First-principles data

Crystal & Space group & Case & Theory & Remark & Result \\
\hline
CdHg3S4 & P3m1 & - & PBE & doubtful & formation energy -0.25 eV per atom \\
CdGeS2 & I4/mcm & - & SCAN & - & DOS at the Fermi level 0.345 states/eV per atom \\
ordered W0.75Mo0.25Se2 & Imm2 & -0.8% isotropic strain within the (010) plane & MACE-MPA-0+D3(BJ) (machine-learned potential) & - & cell volume per atom 20.4 Å³ per atom \\
lithium nickel fluoride (LiNiF4) & Cmmm & - & LDA & - & cell volume per atom 9.5 Å³ per atom \\
AgSbSe2 & P3m1 & pressure: 4 GPa & PBEsol & - & ΔV/V -7.914 % \\
intermetallic Mg3Al4 & C2/m & -1% isotropic strain within the (001) plane & LDA & - & cell volume per atom 17.9 Å³ per atom \\
Sn3Se4Te2 & P-3m1 & - & PBE+D3(BJ) & - & cell volume per atom 27.0 Å³ per atom \\
ordered Ba0.5Ca0.5ReH9 & P-3m1 & under uniaxial strain of +3.6% in the [0001] direction, other dimensions fixed & PBE & doubtful & electron effective mass m* 1.56 m₀ \\
magnesium manganese oxide (MgMn4O8) & R-3m & antiferromagnetic order between adjacent (11-20) planes & PBEsol & - & largest local spin magnetic moment μ_spin 3.221 μ_B; energy relative to the FM-initialized state -5.74 meV per Mn atom \\
Ca2AsH & P-6m2 & at 6 GPa & PBEsol & - & hole effective mass mh* harmonically averaged over directions 0.990 m₀ \\
ordered Cd0.5Hg0.5InAlO4 & Pm & -2.4% isotropic strain within the (001) plane & PET-OMAD-S (machine-learned potential) & - & total energy per atom referenced to zero strain 10.58 meV atom⁻¹; direction-averaged in-plane stress σip (positive for tension) -5.999 GPa \\
TaNbCo4 & P-6m2 & -1% biaxial strain in the (0001) plane & PET-OMat-S (machine-learned potential) & - & total energy per atom referenced to zero strain 3.395 meV atom⁻¹; direction-averaged in-plane stress σip (positive for tension) -4.362 GPa \\